First-principles data

Calculations on the Al(Si)–Be(Si) center in 4H-silicon carbide in P63mc, #186 (4H polytype, charge -1, spin 1, on the hexagonal site of Si and the hexagonal site of Si, about C1 symmetry) with DD-PBE0 on HSE06 geometries (remark: such values missed their lab check; the ground state is unsure; not corrected for spin contamination) yield a ZFS parameter D (spin-spin only) of 2172 MHz and a magnitude of the zero-field splitting parameter E (spin-spin contribution only) of 237 MHz.